Simulation summary

| Formula | Case | Method | Remark | Result |
|---|---|---|---|---|
| clean (100) surface of TiN | (cyclopentadienyl)indium adsorbed on a full inhibitor layer of butanethiol (bound by BuSH → C4H9S* + ½ H2; 5.6 per nm²), less one molecule per cell,, surface cell area 1.78 nm², p = 10 Pa | transition-state theory on rev-vdW-DF2//r²SCAN+rVV10 | not checked against measurements; its electronic state is in doubt; the reference layer relaxed to a lower form; with estimated vibrations | log10 of the equilibrium fractional coverage by the intact molecule at 250 °C, ignoring reactions -9.6 |
| amorphous MoO3 with 4.1 × 10¹⁴ OH/cm² (model of Mo native oxide) | HfCl4 adsorbed on a full inhibitor layer of pyridine (bound by pyridine → C5H4N* + H*; 2.0 per nm²), surface cell area 1.46 nm², p = 10 Pa | transition-state theory on HSE06-D3(BJ)//r²SCAN+rVV10 | not checked against measurements; its electronic state is in doubt; one patch of a glass that a learned potential made; with estimated vibrations | log10 of the equilibrium fractional coverage by the intact molecule at 250 °C, ignoring reactions 0.0 |
| O-Ru(cymene)(chd·H)*-decorated amorphous SiO2 (4.1 OH per nm²), made by O-H* + Ru(cymene)(chd) → O-Ru(cymene)(chd·H)* | H2 adsorbed, surface cell area 1.45 nm², p = 10 Pa | transition-state theory on optB88-vdW//r²SCAN+rVV10 | not checked against measurements; one patch of a glass that a learned potential made; the precursor's own reaction is doubtful; the slab has a lower form | log10 of the equilibrium fractional coverage by the intact molecule at 250 °C, ignoring reactions -5.8 |
| bare (110) face of tungsten | MoCl5 adsorbed on a full inhibitor layer of 1-octanethiol (bound by OctSH → C8H17S* + ½ H2; 6.1 per nm²), less one molecule per cell,, surface cell area 1.48 nm², p = 10 Pa | transition-state theory on rev-vdW-DF2//r²SCAN+rVV10 | not checked against measurements; it binds more strongly between the inhibitors; the adsorbed precursor is ionized, so this holds only at about one per cell; with estimated vibrations | log10 of the equilibrium fractional coverage by the intact molecule at 400 °C, ignoring reactions -6.5 |
| a-HfO2 slab with 6.7 surface OH per nm² | (cyclopentadienyl)tris(dimethylamido)hafnium adsorbed on a full inhibitor layer of 1,2,4-triazole (bound by triazole + OH* → C2H2N3* + H2O; 4.2 per nm²), less one molecule per cell,, surface cell area 1.19 nm², p = 10 Pa | transition-state theory on ωB97M-V//r²SCAN+rVV10 | not checked against measurements; one patch of a glass that a learned potential made; with estimated vibrations | log10 of the equilibrium fractional coverage by the intact molecule at 250 °C, ignoring reactions -5.6 |
| bare (111) face of copper | HfCl4 adsorbed on a full inhibitor layer of thiophene (bound by thiophene → C4H3S* + ½ H2; 4.7 per nm²), less one molecule per cell,, surface cell area 1.48 nm², p = 10 Pa | transition-state theory on r²SCAN+rVV10 | not checked against measurements; the inhibitors move aside, over an unknown barrier; with estimated vibrations | log10 of the equilibrium fractional coverage by the intact molecule at 250 °C, ignoring reactions -7.4 |
| OH-terminated wz-CoO(0001), 5.7 bridge-bonded OH per nm², a model for cobalt's native oxide | MoO2Cl2 adsorbed on a full inhibitor layer of 3-hexyne (bound by hexyne + H* → C6H11*; 2.8 per nm²), less one molecule per cell,, surface cell area 1.40 nm², p = 10 Pa | transition-state theory on optB88-vdW//r²SCAN+rVV10 | not checked against measurements; this method nearly closes the oxide's gap; with estimated vibrations | log10 of the equilibrium fractional coverage by the intact molecule at 400 °C, ignoring reactions 0.0 |
| bare Ru(0001) | H2O adsorbed on a full inhibitor layer of 1-octanethiol (bound by OctSH → C8H17S* + ½ H2; 5.7 per nm²), 1.57 nm² cell, gas at 10 Pa | transition-state theory on rev-vdW-DF2//r²SCAN+rVV10 | r2SCAN+rVV10 missed its lab check on layers' densities and losses | log10 of the equilibrium fractional coverage by the intact molecule at 250 °C, ignoring reactions -10.0 |
| bare (0001) face of cobalt | tetrakis(dimethylamido)hafnium adsorbed on a full inhibitor layer of butanal (bound by butanal → C4H7O* + ½ H2; 6.1 per nm²), less one molecule per cell,, surface cell area 1.47 nm², p = 10 Pa | transition-state theory on optB88-vdW//r²SCAN+rVV10 | not checked against measurements; the reference layer relaxed to a lower form; with estimated vibrations | log10 of the equilibrium fractional coverage by the intact molecule at 250 °C, ignoring reactions -7.9 |
| amorphous Si3N4 with surface densities of 4.3 NH2 and 4.3 NH per nm² | Mo(CO)6 adsorbed on a full inhibitor layer of octylphosphonic acid (bound by OctPO3H2 + NH2* → PC8H18O3* + NH3; 4.3 per nm²), less one molecule per cell,, surface cell area 1.16 nm², p = 10 Pa | transition-state theory on r²SCAN+rVV10 | not checked against measurements; one patch of a glass that a learned potential made; the reference layer relaxed to a lower form; the slab has a lower form; with estimated vibrations | log10 of the equilibrium fractional coverage by the intact molecule at 250 °C, ignoring reactions -8.6 |
| amorphous Al2O3 slab terminated by 7.2 F per nm² | tricarbonyl(trimethylenemethane)ruthenium adsorbed on a full inhibitor layer of aniline (bound by aniline → aniline*; 0.9 per nm²), surface cell area 1.11 nm², p = 10 Pa | transition-state theory on ωB97M-V//r²SCAN+rVV10 | not checked against measurements; one patch of a glass that a learned potential made; the slab has a lower form; with estimated vibrations | log10 of the equilibrium fractional coverage by the intact molecule at 250 °C, ignoring reactions -7.3 |
| clean NiSi(010) facet (space group No. 62 in the Pnma setting, shortest lattice vector b) | MoO2Cl2 adsorbed on a full inhibitor layer of (dimethylamino)trimethylsilane (bound by SiMe3(NMe2) → SiC5H14N* + ½ H2; 0.9 per nm²), surface cell area 1.13 nm², p = 10 Pa | transition-state theory on optB88-vdW//r²SCAN+rVV10 | not checked against measurements; the slab has a lower form; with estimated vibrations | log10 of the equilibrium fractional coverage by the intact molecule at 400 °C, ignoring reactions 0.0 |
| OH-terminated disordered RuO2 layer on Ru(0001) at 3.8 OH/nm², modelling native ruthenium oxide | tricarbonyl(trimethylenemethane)ruthenium adsorbed on a full inhibitor layer of butylphosphonic acid (bound by BuPO3H2 + OH* → PC4H10O3* + H2O; 3.8 per nm²), less one molecule per cell,, surface cell area 1.57 nm², p = 10 Pa | transition-state theory on optB88-vdW//r²SCAN+rVV10 | not checked against measurements; its electronic state is in doubt; one patch of a glass that a learned potential made; the reference layer relaxed to a lower form; with estimated vibrations | log10 of the equilibrium fractional coverage by the intact molecule at 250 °C, ignoring reactions -7.0 |
| clean (111) face of CoSi2 exposing a Si-Co-Si triple layer | MoCl5 adsorbed on a full inhibitor layer of butanethiol (bound by BuSH → C4H9S* + H*; 3.6 per nm²), less one molecule per cell,, surface cell area 1.10 nm², p = 10 Pa | transition-state theory on optB88-vdW//r²SCAN+rVV10 | not checked against measurements; with estimated vibrations | log10 of the equilibrium fractional coverage by the intact molecule at 400 °C, ignoring reactions -0.1 |
| GaN(0001), with OH on three in four of the top Ga atoms and H2O on the rest | HfCl4 adsorbed, 1.05 nm² cell, gas at 10 Pa | transition-state theory on r²SCAN+rVV10 | not checked against measurements; includes a surface proton's move; the polar slab has an unscreened field; the slab has a lower form | log10 of the equilibrium fractional coverage by the intact molecule at 250 °C, ignoring reactions 0.0 |